First-principles data

α-cristobalite SiO2(101) with 4.9 single silanols per nm², band of the Hf-O stretch of OH bonded to Al and Hf (mixed with the Al-O stretch of OH bonded to Al and Hf; one mode per cell) at the reacting site after the step Hf-O-H* + AlMe3 → Hf-O-AlMe2* + CH4 (earlier: HfCl4 binds at O-H and loses Cl as HCl, then H2O replaces the grafted group's Cl with OH, releasing HCl (three times)), 1.6 nm² cell | GGA-PBEsol (remark: not checked against measurements; the product may have lower forms; rough, from few k-points) | infrared intensity per cell, sum of the two in-plane polarizations 130 km/mol